First-principles data

* the gas-phase ion-pair formation e⁻ + Si(NMe2)2(NEtMe) → Si(NMe2)2⁺ + NEtMe⁻ + e⁻: ωB97M-V//ωB97X-D3(BJ) (remark: not checked against measurements) thermochemical threshold energy at 0 K 8.85 eV
* dissociative (e,2e) reaction of gas-phase InH2Cl leading to neutral InHCl and the H⁺ ion: ωB97M-V//ωB97X-D3(BJ) (remark: not checked against measurements) thermochemical threshold energy at 0 K 16.41 eV
* the gas-phase dissociative ionization e⁻ + MoF5(SH) → MoF4(SH)⁺ + F + 2 e⁻: ωB97M-V//ωB97X-D3(BJ) (remark: not checked against measurements) thermochemical threshold energy at 0 K 12.64 eV
* gas-phase dissociative electron attachment e⁻ + hmds → (CH3)2SiNSi(CH3)3 + CH3⁻, parent molecule: bis(trimethylsilyl)aminyl radical: ωB97M-V//ωB97X-D3(BJ) (remark: not checked against measurements) thermochemical threshold energy at 0 K 1.56 eV
* gas-phase dissociative electron attachment e⁻ + SnCl2(SMe2) → SnCl(SMe2)⁻ (as loosely held pieces) + Cl: r2SCAN-D4//ωB97X-D3(BJ) (remark: not checked against measurements) thermochemical threshold energy at 0 K 3.12 eV
* the gas-phase dissociative electron attachment e⁻ + WF5(SH) → WF4(SH)⁻ + F: r2SCAN-D4//ωB97X-D3(BJ) (remark: not checked against measurements; a ground state's spin is unsure) thermochemical threshold energy at 0 K 2.84 eV
* gas-phase dissociative electron attachment e⁻ + HiPr-fmd → (CH3)2CHNCHNH + iPr⁻, parent molecule: N,N'-diisopropylformamidine: PBE0-D3(BJ)//ωB97X-D3(BJ) (remark: not checked against measurements) thermochemical threshold energy at 0 K 3.70 eV
* dissociative (e,2e) reaction of gas-phase TaH2 leading to neutral TaH and the H⁺ ion: B2GP-PLYP-D3(BJ)//ωB97X-D3(BJ) (remark: not checked against measurements; a ground state's spin is unsure) thermochemical threshold energy at 0 K 16.27 eV
* the gas-phase dissociative ionization e⁻ + LaCl3(NCMe) → LaCl2(NCMe) + Cl⁺ + 2 e⁻, NCMe: acetonitrile: r2SCAN-D4//ωB97X-D3(BJ) (remark: not checked against measurements) thermochemical threshold energy at 0 K 17.93 eV
* gas-phase ion-pair formation e⁻ + Si(OMe)3(OtBu) → Si(OMe)3⁺ + OtBu⁻ + e⁻: ωB97M-V//ωB97X-D3(BJ) (remark: not checked against measurements) thermochemical threshold energy at 0 K 9.67 eV
* gas-phase ion-pair formation e⁻ + BMe(NH2) → BMe⁺ + NH2⁻ + e⁻: B2GP-PLYP-D3(BJ)//ωB97X-D3(BJ) (remark: not checked against measurements) thermochemical threshold energy at 0 K 12.60 eV
* gas-phase dissociative ionization e⁻ + HfCp(OMe)3 → HfCp(OMe)2 + OCH3⁺ (rearranged) + 2 e⁻: ωB97M-V//ωB97X-D3(BJ) (remark: not checked against measurements) thermochemical threshold energy at 0 K 12.03 eV
* dissociative attachment process e + CHBr3 → Br⁻ + CHBr2 in the gas phase: B2GP-PLYP-D3(BJ)//ωB97X-D3(BJ) (remark: not checked against measurements) thermochemical threshold energy at 0 K -0.73 eV
* gas-phase dissociative electron attachment e⁻ + SiH3(OMe) → SiH3⁻ + OCH3: ωB97M-V//ωB97X-D3(BJ) (remark: not checked against measurements) thermochemical threshold energy at 0 K 3.24 eV
* gas-phase dissociative ionization e⁻ + Ta(vinyl)Cl4 → Ta(vinyl)Cl3 + Cl⁺ + 2 e⁻: r2SCAN-D4//ωB97X-D3(BJ) (remark: not checked against measurements) thermochemical threshold energy at 0 K 16.85 eV
* the gas-phase ion-pair formation e⁻ + BClI → BCl⁺ + I⁻ + e⁻: ωB97M-V//ωB97X-D3(BJ) (remark: not checked against measurements) thermochemical threshold energy at 0 K 8.70 eV